DFT results

Sc3Pt4In (R-3m), neutral In vacancy (V_In), 32-site supercell, all Δμ = 0 relative to the elemental phases
functional: HSE06 hybrid DFT
remark: doubtful: it includes the strain energy of another functional's geometry
formation energy: 2.27 eV

Au2AgTe4 (C2/c), neutral Au antisite on the Ag site (Au_Ag), 28-site supercell, all Δμ = 0 relative to the elemental phases
functional: r2SCAN+D3(BJ)
remark: doubtful: it includes the strain energy of another functional's geometry
formation energy: -0.05 eV

La4IrSe2S (P2/m), neutral Se-on-S antisite, 32-atom cell, from the pure elements
functional: r2SCAN+D3(BJ)-ATM
formation energy: 0.49 eV

CaP2O4H4 (C2/c), neutral H vacancy (V_H) (site 1 of 2), 66-site supercell, all Δμ = 0 relative to the elemental phases
functional: r2SCAN+D3(BJ)
formation energy: 1.57 eV

Ba3Sc2BiO9 (P-3m1), neutral C interstitial defect (C_i), 30-site supercell, all Δμ = 0 relative to the elemental phases
functional: PET-OMAD-S (machine-learned potential)
formation energy: -2.01 eV

ScZrSi (P4/nmm), neutral Si vacancy (V_Si), 24-site supercell, all Δμ = 0 relative to the elemental phases
functional: PET-OMAD-S (machine-learned potential)
formation energy: 3.18 eV

RuRh3Al4 (Pmmm), neutral Ru antisite on the Rh site (Ru_Rh) (site 1 of 2), 32-site supercell, all Δμ = 0 relative to the elemental phases
functional: DFT-LDA
remark: doubtful: it includes the strain energy of another functional's geometry
formation energy: 0.80 eV

BaCo2Ga9 (P6/mmm), neutral Ga vacancy (V_Ga) (10-fold site), 24-site supercell, all Δμ = 0 relative to the elemental phases
functional: DFT (PBEsol)
formation energy: 1.41 eV

Ti3Pt4Si4 (C2/m), neutral Pt antisite on the Ti site (Pt_Ti) (13-fold site), 33-site supercell, all Δμ = 0 relative to the elemental phases
functional: vdW-DF3-opt2
remark: doubtful: it includes the strain energy of another functional's geometry
formation energy: 1.56 eV

Y3Au7Ga4 (P-1), neutral Y vacancy (V_Y) (site 2 of 2), 28-site supercell, all Δμ = 0 relative to the elemental phases
functional: PET-MAD-S 1.6 (machine-learned potential)
formation energy: 3.59 eV

CsBC4N4 (C2/c), neutral C vacancy (V_C), 40-site supercell, all Δμ = 0 relative to the elemental phases
functional: HSE06 hybrid DFT
formation energy: 2.53 eV

La4Sb3O4 (C2), neutral Sb vacancy (V_Sb) (8-fold site), 33-site supercell, all Δμ = 0 relative to the elemental phases
functional: r2SCAN meta-GGA
formation energy: 0.50 eV